DFT results

Crystal, Space group, System, Theory, Theoretical band gap [eV], observed
SrLiP, P63/mmc, -, DFT-HSE06, 2.0, -
hexagonal Mn, P6₃/mmc, at 15 GPa, DFT-PBEsol, 0.0, "Mn (phase not stated) at ambient pressure: band gap = 0 eV (a metal, no gap)"
orthorhombic Cd₂PbSTe₂, Imm2, "+1.5% (001) biaxial strain, out-of-plane dimension fixed", mTASK, 2.3, -
trigonal FeKO₆Cl, P312, at 5 GPa, SCAN+rVV10, 0.9, -